Calculated properties

formula & symmetry & method & result \\
\hline
In2ScN3 & No. 36 & PBE & D_calc 5.628 g/cm^3; average nearest-neighbor distance 2.134 Å; lattice constant a 10.70 Å; b-axis length 6.165 Å; c 5.667 Å; average nearest-neighbor distance at the 4-coordinate Sc site 2.112 Å \\
BAlP2 & No. 156 & HSE03 & calculated band gap 0.98 eV \\